Calculated properties

At the optB86b-vdW level, a parallel bilayer of H-MoTe2 in AbA BcB stacking (sites lettered from the bottom, anions in capitals) (remark: not checked against measurements) shows a calculated VBM–CBM gap of 1.02 eV.
At the r2SCAN+rVV10 level, HfO2:Nd (6.25 cat%) in the monoclinic P21/c phase with compensating V_O on 1.56% of sites (stress-free, one quasi-random Hf30Nd2O63 cell) (remark: not checked against measurements; 4f levels left out) shows a calculated VBM–CBM gap (counting any defect levels) of 3.99 eV.
According to HSE06 on r2SCAN+rVV10 geometries, layered hexagonal (held flat) AlN with In on 16.7% of the cation sites, with the dopants filling adjacent basal planes in turn (stress-free, Al40In8N48 cell) (remark: this method missed its lab check) has a calculated VBM–CBM gap (counting any defect levels) of 3.66 eV.
At the HSE06 on r2SCAN+rVV10 geometries level, a 5-layer stack of WS2 in AbA CaC AbA BaB AcA stacking (sites lettered from the bottom, anions in capitals) (remark: not checked against measurements) shows a calculated VBM–CBM gap of 1.68 eV.
At the r2SCAN+rVV10 level, HfO2:Ba (3.12 cat%) in the monoclinic P21/c phase with compensating V_O on 1.56% of sites (clamped to the polar phase's (001) plane at -3% biaxial strain, in its own lowest orientation, one quasi-random Hf31BaO63 cell) (remark: not checked against measurements) shows a calculated VBM–CBM gap (counting any defect levels) of 4.55 eV.
According to r2SCAN, polar orthorhombic (Pca21) Hf0.5Zr0.5O2 with Ga on 12.5% of the cation sites and Ta on 12.5% of the cation sites (stress-free, one quasi-random Hf12Zr12Ga4Ta4O64 cell) (remark: not checked against measurements) has a calculated VBM–CBM gap (counting any defect levels) of 4.23 eV.
At the r2SCAN+rVV10 level, the (110) 180° domain wall in orthorhombic Pca21 ZrO2 (with the tetragonal pattern kept and the polar layers in register) (remark: not checked against measurements) shows a calculated VBM–CBM gap (of a single domain, on the supercell's k-mesh) of 4.44 eV, a calculated VBM–CBM gap (with the walls, on the supercell's k-mesh) of 4.45 eV, an upward shift of the valence band top from its single-domain position of 0.01 eV and a CBO relative to a single domain of 0.02 eV.
At the HSE06 on r2SCAN+rVV10 geometries level, cation-deficient wurtzite GaN with 6.25% of cation sites vacant to compensate Ge on 18.8% of cation sites (stress-free, one quasi-random Ga36Ge9N48 cell, lowest unconstrained path found for polarization reversal in 48 formula units) shows a calculated VBM–CBM gap (at the transition state) of 2.54 eV.
According to r2SCAN, Yb-doped polar orthorhombic HfO2 (Pca2₁) with Yb on 12.5% of cation sites and charge-compensating vacancies on 3.12% of O sites (stress-free, one quasi-random Hf28Yb4O62 cell) (remark: not checked against measurements; 4f levels left out) has a calculated VBM–CBM gap (counting any defect levels) of 4.33 eV.
At the r2SCAN+rVV10 level, Sr-doped polar orthorhombic ZrO2 (Pca2₁) with Sr on 3.12% of cation sites and charge-compensating vacancies on 1.56% of O sites ((111) film at -3% biaxial strain, one quasi-random Zr31SrO63 cell) (remark: not checked against measurements) shows a calculated VBM–CBM gap (counting any defect levels) of 4.00 eV.
At the HSE06 on r2SCAN+rVV10 geometries level, wurtzite AlN with Lu on 33.3% of the cation sites ((0001) film at -1% biaxial strain, one quasi-random Al32Lu16N48 cell, uniform polarization reversal through the layered hexagonal structure) shows a calculated VBM–CBM gap (at the transition state) of 2.66 eV.
According to HSE06, polar orthorhombic (Pca21) Hf0.5Zr0.5O2 with Sn on 6.25% of the cation sites and uncompensated vacancies on 3.12% of the O sites (stress-free, one quasi-random Hf15Zr15Sn2O62 cell) (remark: not checked against measurements) has a calculated VBM–CBM gap (counting any defect levels) of 3.51 eV.